DFT results

PBEsol+DMFT gives Ti2Fe3Pt4 (C2/m) a maximum dynamically screened moment of a d shell in the paramagnetic state of 2.055 μB and a max. instantaneous d moment of 2.468 μB.
PET-OMat-S (machine-learned potential) predicts that MgCd4Zn3S8 (P3m1, No. 156) has a Hill shear modulus of 21.62 GPa, a polycrystalline Young's modulus (Hill) of 57.61 GPa, a second-order elastic constant C11 of 84.94 GPa, a second-order elastic constant C12 of 44.09 GPa, a second-order elastic constant C13 of 38.37 GPa and a second-order elastic constant C33 of 105.2 GPa.